First-principles data

Au$_5$Ag$_6$Sb$_3$ in #156; DFT (PBEsol); theoretical band gap E$_g$: 0.0 eV
PbSi$_5$ in #156, [0001] axis strained uniaxially by +2.4%; DFT-LDA; theoretical band gap E$_g$: 0.0 eV